{"formula": "trigonal FeAl₂F₉ (iron aluminum fluoride)", "sg": "P3̄m1, trigonal", "case": "-1% biaxial strain parallel to (0001)", "xc": "DFT-LDA", "net magnetization [Bohr magnetons per atom]": 0.42}
{"formula": "HfVS₄ (hafnium vanadium sulfide)", "case": "nanosheet", "xc": "HSE06 hybrid DFT", "net magnetization [Bohr magnetons per atom]": 0.17}
{"formula": "tetragonal Mn₃S₂Se", "sg": "I4̄m2, tetragonal", "case": "antiferromagnetic order between adjacent (100) planes", "xc": "LAK", "net magnetization [Bohr magnetons per atom]": 0.00}
{"formula": "trigonal MnSnN₂ (manganese tin nitride)", "sg": "P3m1, trigonal", "case": "-0.75% biaxial strain parallel to (0001)", "xc": "rev-vdW-DF2", "net magnetization [Bohr magnetons per atom]": 0.57}
{"formula": "orthorhombic Ba₂CrAlO₅ (barium chromium aluminum oxide)", "sg": "Imma, orthorhombic", "xc": "r2SCAN meta-GGA", "net magnetization [Bohr magnetons per atom]": 0.00}
{"formula": "orthorhombic ScMnGe₂O₇", "sg": "Cmme, orthorhombic", "xc": "r2SCAN meta-GGA", "net magnetization [Bohr magnetons per atom]": 0.00}
{"formula": "rhombohedral Mn₃FeSi₄ (manganese iron silicide)", "sg": "R3, rhombohedral", "xc": "revPBE", "net magnetization [Bohr magnetons per atom]": 0.36}
{"formula": "Fe7Co4Pd3", "sg": "P4/mmm", "case": "on the lattice of Fe7Co4Ni3", "xc": "r2SCAN meta-GGA", "net magnetization [Bohr magnetons per atom]": 2.08}
{"formula": "rhombohedral BaFe₂HfO₆ (barium iron hafnium oxide)", "sg": "R32, rhombohedral", "xc": "DFT-LDA", "net magnetization [Bohr magnetons per atom]": 0.74}
{"formula": "cubic nickel", "sg": "Fm3̄m, cubic", "xc": "r2SCAN+rVV10", "remark": "doubtful", "net magnetization [Bohr magnetons per atom]": 0.00, "expt.": "saturation moment per atom 0.604 μB (extrapolated to 0 K)"}
{"formula": "Na2VTeO6", "sg": "R3", "xc": "PBE+U", "net magnetization [Bohr magnetons per atom]": 0.00}
{"formula": "orthorhombic TiVO₄ (titanium vanadium oxide)", "sg": "Cmmm, orthorhombic", "case": "+1% biaxial strain parallel to (010)", "xc": "DFT (PBEsol)", "net magnetization [Bohr magnetons per atom]": 0.17}
{"formula": "monoclinic LiVAs₂O₇", "sg": "P2₁, monoclinic", "xc": "r2SCAN meta-GGA", "net magnetization [Bohr magnetons per atom]": 0.18}
{"formula": "monoclinic MgP₂TiSe₆", "sg": "C2, monoclinic", "xc": "HSE06+D3(BJ)-ATM", "remark": "not the ground state", "net magnetization [Bohr magnetons per atom]": 0.20}
{"formula": "Fe2Co3Ni3", "sg": "P4mm", "case": "+1.5% biaxial strain in the (001) plane", "xc": "DFT (PBEsol)", "net magnetization [Bohr magnetons per atom]": 1.49}
{"formula": "double perovskite La₂CoIrO₆", "xc": "r2SCAN meta-GGA", "net magnetization [Bohr magnetons per atom]": 0.40}
{"formula": "Ba2RuMnO6", "sg": "C2/m", "xc": "r2SCAN meta-GGA", "net magnetization [Bohr magnetons per atom]": 0.10}
{"formula": "InMnF4", "sg": "P-43m", "xc": "LDA+U", "remark": "not the ground state", "net magnetization [Bohr magnetons per atom]": 0.75}
{"formula": "tetragonal BaFe₂PbO₆ (barium iron lead oxide)", "sg": "P4/mmm, tetragonal", "case": "-0.8% biaxial strain parallel to (001)", "xc": "DFT (PBE)", "net magnetization [Bohr magnetons per atom]": 0.72}
{"formula": "YMn6Sn6", "sg": "P6/mmm", "xc": "PW91", "net magnetization [Bohr magnetons per atom]": 1.00}
{"formula": "tetragonal gadolinium oxytelluride", "sg": "I4/mmm, tetragonal", "xc": "DFT-LDA", "net magnetization [Bohr magnetons per atom]": 2.80}
{"formula": "MnCdO2", "sg": "P4/mmm", "xc": "SCAN", "remark": "not the ground state", "net magnetization [Bohr magnetons per atom]": 1.25}
{"formula": "tetragonal TaVSe₅ (tantalum vanadium selenide)", "sg": "I4mm, tetragonal", "xc": "TPSS", "net magnetization [Bohr magnetons per atom]": 0.14}
{"formula": "PbCaFeTaO6", "sg": "F-43m", "case": "at 3 GPa", "xc": "DFT (PBE)", "net magnetization [Bohr magnetons per atom]": 0.10}